Computed values

formula & system & method & remark & result \\
\hline
α-cristobalite SiO$_2$(101) surface with 2.4 OSi(CH3)3 and 2.4 OH groups per nm² & C atom (in a molecule with no bond to the surface; bonded to 3 H and C; one of 4 alike) of intact adsorbed Zr(NEtMe)4, adsorbed at a surface density of 0.61 × 10¹⁴ per cm² & r2SCAN ΔSCF on r2SCAN+rVV10 geometries & its lab check passed, but had no case like this; one of several forms of this termination & C 1s binding energy (referenced to the vacuum level of the adsorbate-free surface, calibrated to one measured line) 289.49 eV \\
InGaZnO4 (R3m) with B on 25% of the Zn sites (3.1×10²¹ cm⁻³) & crystal with Ga and Zn in separate layers, periodic array of neutral dopants, at the undoped r2SCAN lattice, site symmetry m, no spin-orbit coupling & LAK on r2SCAN geometries & not checked against measurements; the host is distorted throughout the cell; another form is close in energy, and other methods may prefer it & Fermi level position above the CBM (pristine host, same electron density, compensating jellium) 1.961 eV \\